First-principles data

Crystal & Space group & Functional & Remark & Calculated band gap [eV] \\
\hline
Li3ReH8 & Cm & hybrid DFT (HSE06) & - & 3.4 \\
hexagonal FrSnAs & P63mc, #186 & hybrid DFT (HSE06) & - & 0.5 \\
rhombohedral RbAgSn2Br6 & R3, #146 & hybrid DFT (HSE06) & - & 2.5 \\
orthorhombic NbFeRuIr & Pmmm, #47 & hybrid DFT (HSE06) & - & 0.0 \\
C10H9CuN2O8 & P-1 & hybrid DFT (HSE06) & - & 2.2 \\
tetragonal Ba2PtSe & P4/mmm, #123 & hybrid DFT (HSE06) & - & 1.6 \\
trigonal CaYInBr6 & P-31c, #163 & hybrid DFT (HSE06) & - & 3.8 \\
BaTbAgS3 & C2/m & hybrid DFT (HSE06) & 4f levels left out & 1.8 \\
monoclinic RbKSiSeS2 & C2/m, #12 & hybrid DFT (HSE06) & - & 3.4 \\
CsH2AsO3S & Cm & hybrid DFT (HSE06) & - & 4.9 \\
triclinic C10H8O5 & P-1, #2 & hybrid DFT (HSE06) & - & 4.0 \\
monoclinic Cs2HgZn2Se4 & C2/m, #12 & hybrid DFT (HSE06) & - & 1.7 \\